Simulation summary

Calculations on an O vacancy with added 2 H near the interface of SiO2 on Si(001) (model 2) (1.4 Å into the amorphous SiO2 from interface 1) with r²SCAN (remark: one site in one model; not checked against measurements) yield a binding energy (positive if bound) relative to 2 separate atoms of interstitial H 5.3 Å into the amorphous SiO2 (Fermi level at the VBM of Si) of 2.94 eV, a binding energy (positive if bound) relative to 2 separate atoms of interstitial H 5.3 Å into the amorphous SiO2 (Fermi level at mid-gap of Si) of 3.69 eV and a binding energy (positive if bound) relative to 2 separate atoms of interstitial H 5.3 Å into the amorphous SiO2 (Fermi level at the CBM of Si) of 3.68 eV.